Computed values

Within G0W0@ωB97X-D3(BJ)//ωB97X-D3(BJ), gaseous TeOCl2 (name: dichlorooxotellurium) (remark: not checked against measurements) is found to have a binding energy of the occupied level numbered 2 from the HOMO, degenerate sets counted once of 11.3 eV, a binding energy of the occupied level numbered 3 from the HOMO, degenerate sets counted once of 11.9 eV, a binding energy of the occupied level numbered 4 from the HOMO, degenerate sets counted once of 12.2 eV, a binding energy of the occupied level numbered 5 from the HOMO, degenerate sets counted once of 12.7 eV, a binding energy of the occupied level numbered 6 from the HOMO, degenerate sets counted once of 13.8 eV and a binding energy of the occupied level numbered 7 from the HOMO, degenerate sets counted once of 14.5 eV.
Within G0W0@ωB97X-D3(BJ)//ωB97X-D3(BJ), gaseous SnH2Me2 (name: dihydridodimethyltin) (remark: not checked against measurements) is found to have a binding energy of the occupied level numbered 2 from the HOMO, degenerate sets counted once of 10.8 eV, a binding energy of the occupied level numbered 3 from the HOMO, degenerate sets counted once of 11.3 eV, a binding energy of the occupied level numbered 4 from the HOMO, degenerate sets counted once of 14.2 eV, a binding energy of the occupied level numbered 5 from the HOMO, degenerate sets counted once of 14.4 eV, a binding energy of the occupied level numbered 6 from the HOMO, degenerate sets counted once of 16.1 eV and a binding energy of the occupied level numbered 7 from the HOMO, degenerate sets counted once of 22.3 eV.
gaseous Sn(NMe2)2 (name: bis(dimethylamido)tin) was studied in G0W0@ωB97X-D3(BJ)//ωB97X-D3(BJ) (remark: not checked against measurements), where its binding energy of the occupied level numbered 2 from the HOMO, degenerate sets counted once equals 8.5 eV, its binding energy of the occupied level numbered 3 from the HOMO, degenerate sets counted once equals 8.9 eV, its binding energy of the occupied level numbered 4 from the HOMO, degenerate sets counted once equals 11.1 eV, its binding energy of the occupied level numbered 5 from the HOMO, degenerate sets counted once equals 12.8 eV, its binding energy of the occupied level numbered 6 from the HOMO, degenerate sets counted once equals 13.5 eV and its binding energy of the occupied level numbered 7 from the HOMO, degenerate sets counted once equals 14.6 eV.
gaseous Sn(hmds)2 (name: bis(bis(trimethylsilyl)amido)tin) was studied in G0W0@ωB97X-D3(BJ)//ωB97X-D3(BJ) (remark: not checked against measurements), where its binding energy of the occupied level numbered 2 from the HOMO, degenerate sets counted once equals 8.8 eV, its binding energy of the occupied level numbered 3 from the HOMO, degenerate sets counted once equals 9.2 eV, its binding energy of the occupied level numbered 4 from the HOMO, degenerate sets counted once equals 10.1 eV, its binding energy of the occupied level numbered 5 from the HOMO, degenerate sets counted once equals 10.5 eV, its binding energy of the occupied level numbered 6 from the HOMO, degenerate sets counted once equals 10.7 eV and its binding energy of the occupied level numbered 7 from the HOMO, degenerate sets counted once equals 10.9 eV.
Within G0W0@ωB97X-D3(BJ)//ωB97X-D3(BJ), gaseous ZnMe(NSi2H6) (name: (disilylamido)(methyl)zinc) (remark: not checked against measurements) is found to have a binding energy of the occupied level numbered 2 from the HOMO, degenerate sets counted once of 10.6 eV, a binding energy of the occupied level numbered 3 from the HOMO, degenerate sets counted once of 11.5 eV, a binding energy of the occupied level numbered 4 from the HOMO, degenerate sets counted once of 12.1 eV, a binding energy of the occupied level numbered 5 from the HOMO, degenerate sets counted once of 12.2 eV, a binding energy of the occupied level numbered 6 from the HOMO, degenerate sets counted once of 13.1 eV and a binding energy of the occupied level numbered 7 from the HOMO, degenerate sets counted once of 13.2 eV.
gaseous SnF(dmamp) (name: (1-dimethylamino-2-methyl-2-propoxo)fluorotin) was studied in G0W0@ωB97X-D3(BJ)//ωB97X-D3(BJ) (remark: not checked against measurements), where its binding energy of the occupied level numbered 2 from the HOMO, degenerate sets counted once equals 9.4 eV, its binding energy of the occupied level numbered 3 from the HOMO, degenerate sets counted once equals 10.1 eV, its binding energy of the occupied level numbered 4 from the HOMO, degenerate sets counted once equals 11.1 eV, its binding energy of the occupied level numbered 5 from the HOMO, degenerate sets counted once equals 12.4 eV, its binding energy of the occupied level numbered 6 from the HOMO, degenerate sets counted once equals 12.6 eV and its binding energy of the occupied level numbered 7 from the HOMO, degenerate sets counted once equals 13.0 eV.
Within G0W0@ωB97X-D3(BJ)//ωB97X-D3(BJ), gaseous Li(OH) (name: hydroxolithium) (remark: not checked against measurements) is found to have a binding energy of the occupied level numbered 2 from the HOMO, degenerate sets counted once of 14.0 eV and a binding energy of the occupied level numbered 3 from the HOMO, degenerate sets counted once of 27.4 eV.
Within G0W0@ωB97X-D3(BJ)//ωB97X-D3(BJ), gaseous BeI2 (name: beryllium diiodide) (remark: not checked against measurements) is found to have a binding energy of the occupied level numbered 2 from the HOMO, degenerate sets counted once of 10.8 eV, a binding energy of the occupied level numbered 3 from the HOMO, degenerate sets counted once of 11.9 eV, a binding energy of the occupied level numbered 4 from the HOMO, degenerate sets counted once of 12.8 eV and a binding energy of the occupied level numbered 5 from the HOMO, degenerate sets counted once of 21.4 eV.